Ruddlesden-Popper Sr3Fe2O6 / r2SCAN+U / average partial charge on strontium by Bader partitioning 1.59 e / average partial charge on iron by Bader partitioning 1.76 e / average partial charge on oxygen by Bader partitioning -1.38 e
ThCr2Si2-type SmNi2As2 / r2SCAN / ΔEf -0.9 eV/atom
Ac1 Ga1 La2 N4 [Cmcm] / HSE06 / computed lowest direct bandgap 1.61 eV / bandgap calculated with spin–orbit coupling (SOC) 1.13 eV / computed Eg^dir (with SOC) 1.57 eV
Se2 Te4 W3 [P3m1] / r2SCAN+rVV10 / electron band mass 0.46 mₑ